Computed values

[PET-MAD-S 1.6 (machine-learned potential)] TiTaNbC3 (P3m1), (11-20) surface, 6.2 Å film: surface energy per unit area = 3.62 J m-2
[PET-OMAD-S+D3(BJ) (machine-learned potential)] AlB2P3 (11-20) (No. 156), t_film = 3.4 Å: surface energy per unit area = 1.21 J m-2
[rigid-ion Morse (force field)] Mg3ZnO4 (110) (No. 123), t_film = 6.3 Å: surface energy per unit area = 1.08 J m-2
[LDA] Zn2SSe (Cm), (010) surface, 3.9 Å film (remark: doubtful: it includes the strain energy of another functional's geometry): surface energy per unit area = 0.56 J m-2